DFT results

Mg<sub>2</sub>FeTaO<sub>6</sub> in R3, point defect Mn<sub>Fe</sub>, 1 in 4 by SOGGA (remark: not the ground state; doubtful: it includes the strain energy of another functional's geometry) => energy of substitution -0.87 eV
TlGaSe2 in I4/mcm, (100) surface, 4.0 Å film by MS1 => ionization potential (IP) 5.69 eV
Ca<sub>3</sub>Rh in Pnma by LDA (remark: doubtful: it includes the strain energy of another functional's geometry) => ΔE<sub>f</sub> -0.32 eV per atom
cubic calcium hexafluorozirconate by HSE => calculated electronic band gap 9.32 eV
In<sub>5</sub>GaAl<sub>3</sub>As<sub>9</sub> in P1, close pair by r2SCAN0 (remark: doubtful: it includes the strain energy of another functional's geometry) => energy change ΔE on forming the pair from isolated defects -0.004 eV
Y<sub>8</sub>P<sub>3</sub>Se<sub>4</sub>S in R-3m, neutral point defect Se<sub>i</sub>, 32-atom cell by optB88-vdW => density of states within about 0.4 eV of the Fermi energy 0.329 states/eV per atom
UPb<sub>2</sub>(100) surface in Cmmm, 4.5 Å film by r²SCAN (remark: doubtful: it includes the strain energy of another functional's geometry) => surface energy σ 0.79 J m⁻²
Ni<sub>6</sub>SiGe in Fm-3m by MACE-MPA-0 (machine-learned potential) => atomic volume 11.1 Å3/atom